Calculations on a Zn atom (bonded to 4 O; 3.98 Å from the defect) at an O vacancy holding one H (charge +1; as H on metal; the missing O was bonded to 3 Ga and 1 Zn; nearest metals Ga at 2.1 Å, Zn at 2.2 Å, Ga at 2.4 Å, Ga at 2.5 Å and Ga at 3.1 Å) in underdense amorphous InGaZnO4 of density 5.53 g/cm³ with r²SCAN (remark: not checked against measurements; a learned potential made the glass; the structure isn't a minimum in HSE06; without the cell's charged background, about 0.2 eV higher per unit of positive charge; with the core hole its sign may differ) yield a Zn 1s binding energy shift without final-state effects, relative to the Zn average in the defect-free film of 0.23 eV and a ΔEB(Zn 1s, initial state) with respect to the same site in the defect-free cell of 0.21 eV.